formula	space group	functional	states at the Fermi level [per eV per atom]
Hf2CuAs3	P-4m2	r2SCAN	0.32
Sr8PtIn2	C2/m	r2SCAN	0.71
VS4At	P-1	r²SCAN+rVV10	0.23
VNiRhGa	I-4m2	r2SCAN	0.36
La4Pd2O	I4/mmm	r2SCAN	0.82
Fe3Ir4	I4/mmm	r2SCAN	0.84
thorium digermanide	Cmcm	r2SCAN	0.33
Co4MnSe8	F-43m	r2SCAN	0.17
Zr3RuCu	Cmcm	r2SCAN	0.82
Ta2VFe5B2	P4/mbm	r2SCAN	0.32
RhCu5Au4	P4/mmm	r2SCAN	0.46
La6Bi3SbTe2	C2/m	r²SCAN+rVV10	0.38
Ca3In3Ga	C2/m	r2SCAN	0.42
Mg4Ga5Al2	P2/m	r2SCAN	0.38
Y5RuAu2	Pbam	r2SCAN	0.72
SrYbCd2Bi4	I4mm	r²SCAN+rVV10	0.32